Q: What does r2SCAN+U give for WVO₄ (space group P-1, #2)?
A: The number of 3d electrons per vanadium atom in filled states is 3.1, the band center ε_3d − E_VBM of occupied V states is -2.36 eV, the number of 5d electrons per tungsten atom in filled states is 3.2, the band center ε_5d − E_VBM of occupied W states is -5.13 eV, the number of 2p electrons per oxygen atom in filled states is 4.9 and the band center ε_2p − E_VBM of occupied O states is -4.70 eV.